Computed values

Task: estimate the r2SCAN+rVV10 with HSE06 band edges result for the point defect V<sub>Bi</sub> in Bi<sub>3</sub>InSe<sub>6</sub> (R3m, No. 160) (3a site (0, 0, 0), most favorable growth conditions for the defect).
Answer: formation energy with Fermi level in mid gap 0.69 eV

Q: What does r2SCAN+rVV10 with HSE06 band edges give for the point defect C<sub>As</sub> in Sr<sub>3</sub>SnAs<sub>4</sub> (Pnma, No. 62) (position 8d, fractional coordinates 0.13, 0.53, 0.96, growth limit with the lowest E<sub>form</sub> for this defect)?
A: The formation energy with Fermi level in mid gap is 3.25 eV.